| formula | space group | system | method | near-Fermi-level density of states (DOS, window half-width ≈ 0.4 eV) [states/eV per atom] |
|---|---|---|---|---|
| ZnAu4Mg2Ba | R-3m | Al_Mg center, with 25% aluminum | vdW-DF3-opt2 | 0.392 |
| Pd7InGe2 | Fmmm | Si substituting for Ge, 1 in 6 | r2SCAN meta-GGA | 0.290 |
| NiIr3 | Pmmm | - | HSEsol | 0.807 |
| Cu4Ag | P4/nmm | - | PBEsol+SOC | 0.300 |